DFT results

crystal	space group	case	functional	remark	result
β-Si3N4	-	O_N, N site at Wyckoff 2c (3-fold axis), q = +1, without phonon–carrier scattering, defect density 1e20 cm⁻³	r²SCAN + T-matrix and Boltzmann transport	this method missed its lab check on dopants that give free carriers; the defect's scattering is probably a little low; this method makes the pure crystal's conductivity far too high	average phonon-defect relaxation rate 1/τ at 2 THz, force-constant change only 0.020 ns⁻¹; average phonon-defect relaxation rate 1/τ at 3 THz, force-constant change only 0.36 ns⁻¹; average phonon-defect relaxation rate 1/τ at 4 THz, force-constant change only 0.31 ns⁻¹; average phonon-defect relaxation rate 1/τ at 6 THz, force-constant change only 3.6 ns⁻¹; average phonon-defect relaxation rate 1/τ at 8 THz, force-constant change only 13 ns⁻¹; average phonon-defect relaxation rate 1/τ at 12 THz, force-constant change only 19 ns⁻¹
cubic BN	-	Mo_B, q = +1, S = 2/2, without phonon–carrier scattering, n_def = 1×10²⁰ cm⁻³	r²SCAN + T-matrix and Boltzmann transport	this method missed its lab check on dopants that give free carriers; the defect's scattering is probably a little low; leaves out scattering by the defect's spin or reorientation	average phonon-defect relaxation rate 1/τ at 3 THz, force-constant change only 0.54 ns⁻¹; average phonon-defect relaxation rate 1/τ at 4 THz, force-constant change only 1.9 ns⁻¹; average phonon-defect relaxation rate 1/τ at 6 THz, force-constant change only 16 ns⁻¹; average phonon-defect relaxation rate 1/τ at 8 THz, force-constant change only 130 ns⁻¹; average phonon-defect relaxation rate 1/τ at 12 THz, force-constant change only 190 ns⁻¹; average phonon-defect relaxation rate 1/τ at 16 THz, force-constant change only 120 ns⁻¹
β-Ga2O3	C2/m	Ta on Ga's site, octahedral Ga site, charge +2, no free-carrier scattering, 1e20 defects/cm³	r²SCAN + T-matrix and Boltzmann transport	this method missed its lab check on dopants that give free carriers; the defect's scattering is probably a little low	average phonon-defect relaxation rate 1/τ at 1.5 THz, force-constant change only 2.8 ns⁻¹; average phonon-defect relaxation rate 1/τ at 2 THz, force-constant change only 13 ns⁻¹; average phonon-defect relaxation rate 1/τ at 3 THz, force-constant change only 110 ns⁻¹; average phonon-defect relaxation rate 1/τ at 4 THz, force-constant change only 93 ns⁻¹; average phonon-defect relaxation rate 1/τ at 6 THz, force-constant change only 72 ns⁻¹
ZnInGaO4	R3m	Na_Zn, ordered approximant, net defect charge -1 e, 1×10²⁶ defects/m³, e-ph scattering omitted	HSE06 (partly with r²SCAN force constants) + T-matrix and Boltzmann transport	the same calculation in r2SCAN missed its lab check on dopants that give free carriers; the defect's scattering is probably a little low; the change in the bonds probably reaches beyond the atoms calculated; the real, disordered material conducts heat much less well	average phonon-defect relaxation rate 1/τ at 0.5 THz, force-constant change only 0.011 ns⁻¹; average phonon-defect relaxation rate 1/τ at 1 THz, force-constant change only 0.16 ns⁻¹; average phonon-defect relaxation rate 1/τ at 1.5 THz, force-constant change only 1.0 ns⁻¹; average phonon-defect relaxation rate 1/τ at 2 THz, force-constant change only 3.4 ns⁻¹; average phonon-defect relaxation rate 1/τ at 3 THz, force-constant change only 38 ns⁻¹; average phonon-defect relaxation rate 1/τ at 4 THz, force-constant change only 31 ns⁻¹
zinc-blende BP	F-43m	Cr_B, q = +1, S = 2/2, without phonon–carrier scattering, n_def = 1×10²⁰ cm⁻³	r²SCAN + T-matrix and Boltzmann transport	this method missed its lab check on dopants that give free carriers; leaves out scattering by the defect's spin or reorientation	average phonon-defect relaxation rate 1/τ at 1.5 THz, force-constant change only 0.14 ns⁻¹; average phonon-defect relaxation rate 1/τ at 2 THz, force-constant change only 0.45 ns⁻¹; average phonon-defect relaxation rate 1/τ at 3 THz, force-constant change only 2.7 ns⁻¹; average phonon-defect relaxation rate 1/τ at 4 THz, force-constant change only 12 ns⁻¹; average phonon-defect relaxation rate 1/τ at 6 THz, force-constant change only 250 ns⁻¹; average phonon-defect relaxation rate 1/τ at 8 THz, force-constant change only 160 ns⁻¹
4H-SiC	-	O_C, polytype 4H, site C_h, q = +2, N_def = 1E20 cm^-3, carrier scattering excluded	PBEsol (partly with r²SCAN force constants) + T-matrix and Boltzmann transport	the same calculation in r2SCAN missed its lab check on dopants that give free carriers; the defect's scattering is probably a little low	average phonon-defect relaxation rate 1/τ at 2 THz, force-constant change only 0.15 ns⁻¹; average phonon-defect relaxation rate 1/τ at 3 THz, force-constant change only 0.94 ns⁻¹; average phonon-defect relaxation rate 1/τ at 4 THz, force-constant change only 4.5 ns⁻¹; average phonon-defect relaxation rate 1/τ at 6 THz, force-constant change only 150 ns⁻¹; average phonon-defect relaxation rate 1/τ at 8 THz, force-constant change only 67 ns⁻¹; average phonon-defect relaxation rate 1/τ at 12 THz, force-constant change only 100 ns⁻¹
baddeleyite (ZrO2)	-	As_Zr, 1E20 defects/cc, defect charge -1, free-carrier scattering off	HSE06 (partly with r²SCAN force constants) + T-matrix and Boltzmann transport	the same calculation in r2SCAN missed its lab check on dopants that give free carriers; the defect's scattering is probably a little low; the host's anharmonic force constants fit less well than usual	average phonon-defect relaxation rate 1/τ at 1.5 THz, force-constant change only 0.86 ns⁻¹; average phonon-defect relaxation rate 1/τ at 2 THz, force-constant change only 3.2 ns⁻¹; average phonon-defect relaxation rate 1/τ at 3 THz, force-constant change only 30 ns⁻¹; average phonon-defect relaxation rate 1/τ at 4 THz, force-constant change only 73 ns⁻¹; average phonon-defect relaxation rate 1/τ at 6 THz, force-constant change only 78 ns⁻¹; average phonon-defect relaxation rate 1/τ at 8 THz, force-constant change only 100 ns⁻¹
bixbyite In2O3	Ia-3	Ag on In's site, C2-symmetric In site, neutral, 1e20 defects/cm³	PBEsol (partly with r²SCAN force constants) + T-matrix and Boltzmann transport	the same calculation in r2SCAN missed its lab check; the change in the bonds probably reaches beyond the atoms calculated	average phonon-defect relaxation rate 1/τ at 0.5 THz, force-constant change only 0.016 ns⁻¹; average phonon-defect relaxation rate 1/τ at 1 THz, force-constant change only 0.23 ns⁻¹; average phonon-defect relaxation rate 1/τ at 1.5 THz, force-constant change only 1.1 ns⁻¹; average phonon-defect relaxation rate 1/τ at 2 THz, force-constant change only 4.2 ns⁻¹; average phonon-defect relaxation rate 1/τ at 3 THz, force-constant change only 22 ns⁻¹; average phonon-defect relaxation rate 1/τ at 4 THz, force-constant change only 30 ns⁻¹
ZnO	-	Na_Zn, 1E20 defects/cc, defect charge -1, free-carrier scattering off	HSE06 (partly with r²SCAN force constants) + T-matrix and Boltzmann transport	the same calculation in r2SCAN missed its lab check on dopants that give free carriers; the defect's scattering is probably a little low; the longest shear waves are probably too slow	average phonon-defect relaxation rate 1/τ at 0.5 THz, force-constant change only 0.025 ns⁻¹; average phonon-defect relaxation rate 1/τ at 1 THz, force-constant change only 0.32 ns⁻¹
zinc-blende GeSi	-	Al_Si, ordered approximant, net defect charge -1 e, 1×10²⁶ defects/m³, e-ph scattering omitted	r²SCAN + T-matrix and Boltzmann transport	this method missed its lab check on dopants that give free carriers; the change in the bonds probably reaches beyond the atoms calculated; the real, disordered material conducts heat much less well	average phonon-defect relaxation rate 1/τ at 0.5 THz, force-constant change only 0.0026 ns⁻¹; average phonon-defect relaxation rate 1/τ at 1 THz, force-constant change only 0.044 ns⁻¹; average phonon-defect relaxation rate 1/τ at 1.5 THz, force-constant change only 0.27 ns⁻¹; average phonon-defect relaxation rate 1/τ at 2 THz, force-constant change only 1.3 ns⁻¹; average phonon-defect relaxation rate 1/τ at 3 THz, force-constant change only 29 ns⁻¹; average phonon-defect relaxation rate 1/τ at 4 THz, force-constant change only 19 ns⁻¹
diamond-cubic Ge	Fd-3m	Mg on Ge's site, charge -2, no free-carrier scattering, 1e20 defects/cm³	HSE06 (partly with r²SCAN force constants) + T-matrix and Boltzmann transport	the same calculation in r2SCAN missed its lab check on dopants that give free carriers	average phonon-defect relaxation rate 1/τ at 0.5 THz, force-constant change only 0.086 ns⁻¹; average phonon-defect relaxation rate 1/τ at 1 THz, force-constant change only 1.8 ns⁻¹; average phonon-defect relaxation rate 1/τ at 1.5 THz, force-constant change only 23 ns⁻¹; average phonon-defect relaxation rate 1/τ at 2 THz, force-constant change only 170 ns⁻¹; average phonon-defect relaxation rate 1/τ at 3 THz, force-constant change only 68 ns⁻¹; average phonon-defect relaxation rate 1/τ at 4 THz, force-constant change only 14 ns⁻¹
diamond (C)	-	In_C, 1E20 defects/cc, defect charge -1, free-carrier scattering off	r²SCAN + T-matrix and Boltzmann transport	this method missed its lab check on dopants that give free carriers	average phonon-defect relaxation rate 1/τ at 4 THz, force-constant change only 0.26 ns⁻¹; average phonon-defect relaxation rate 1/τ at 6 THz, force-constant change only 1.4 ns⁻¹; average phonon-defect relaxation rate 1/τ at 8 THz, force-constant change only 5.0 ns⁻¹; average phonon-defect relaxation rate 1/τ at 12 THz, force-constant change only 53 ns⁻¹; average phonon-defect relaxation rate 1/τ at 16 THz, force-constant change only 200 ns⁻¹; average phonon-defect relaxation rate 1/τ at 24 THz, force-constant change only 110 ns⁻¹
monoclinic HfO2	P21/c	As on O's site, threefold O site, charge -1, As relaxed off the site, no free-carrier scattering, 1e20 defects/cm³	r²SCAN + T-matrix and Boltzmann transport	this method missed its lab check on dopants that give free carriers; the defect's scattering is probably a little low; the host's anharmonic force constants fit less well than usual	average phonon-defect relaxation rate 1/τ at 1.5 THz, force-constant change only 8.9 ns⁻¹; average phonon-defect relaxation rate 1/τ at 2 THz, force-constant change only 61 ns⁻¹; average phonon-defect relaxation rate 1/τ at 3 THz, force-constant change only 94 ns⁻¹; average phonon-defect relaxation rate 1/τ at 4 THz, force-constant change only 91 ns⁻¹; average phonon-defect relaxation rate 1/τ at 6 THz, force-constant change only 140 ns⁻¹; average phonon-defect relaxation rate 1/τ at 8 THz, force-constant change only 150 ns⁻¹
AlN	-	Zr_Al, charge state q = 0, spin S = 1/2, defect density 1×10²⁰ cm⁻³	r²SCAN + T-matrix and Boltzmann transport	this method missed its lab check; leaves out scattering by the defect's spin or reorientation; the change in the bonds probably reaches beyond the atoms calculated; the force constants are rough	average phonon-defect relaxation rate 1/τ at 2 THz, force-constant change only 32 ns⁻¹; average phonon-defect relaxation rate 1/τ at 3 THz, force-constant change only 120 ns⁻¹; average phonon-defect relaxation rate 1/τ at 4 THz, force-constant change only 54 ns⁻¹; average phonon-defect relaxation rate 1/τ at 6 THz, force-constant change only 190 ns⁻¹; average phonon-defect relaxation rate 1/τ at 8 THz, force-constant change only 110 ns⁻¹; average phonon-defect relaxation rate 1/τ at 12 THz, force-constant change only 98 ns⁻¹
MgO	-	As_O, 1E20 defects/cc, defect charge -1, free-carrier scattering off	HSE06 (partly with r²SCAN force constants) + T-matrix and Boltzmann transport	the same calculation in r2SCAN missed its lab check on dopants that give free carriers; the defect's scattering is probably a little low	average phonon-defect relaxation rate 1/τ at 2 THz, force-constant change only 0.42 ns⁻¹; average phonon-defect relaxation rate 1/τ at 3 THz, force-constant change only 3.3 ns⁻¹; average phonon-defect relaxation rate 1/τ at 4 THz, force-constant change only 22 ns⁻¹; average phonon-defect relaxation rate 1/τ at 6 THz, force-constant change only 440 ns⁻¹; average phonon-defect relaxation rate 1/τ at 8 THz, force-constant change only 190 ns⁻¹; average phonon-defect relaxation rate 1/τ at 12 THz, force-constant change only 280 ns⁻¹
GaAs	-	Ge_Ga, 1E20 defects/cc, defect charge +1, free-carrier scattering off	HSE06 (partly with r²SCAN force constants) + T-matrix and Boltzmann transport	the same calculation in r2SCAN missed its lab check on dopants that give free carriers; the defect's scattering is probably a little low	average phonon-defect relaxation rate 1/τ at 0.5 THz, force-constant change only 0.00093 ns⁻¹; average phonon-defect relaxation rate 1/τ at 1 THz, force-constant change only 0.017 ns⁻¹; average phonon-defect relaxation rate 1/τ at 1.5 THz, force-constant change only 0.15 ns⁻¹; average phonon-defect relaxation rate 1/τ at 2 THz, force-constant change only 2.1 ns⁻¹; average phonon-defect relaxation rate 1/τ at 3 THz, force-constant change only 6.6 ns⁻¹; average phonon-defect relaxation rate 1/τ at 4 THz, force-constant change only 0.69 ns⁻¹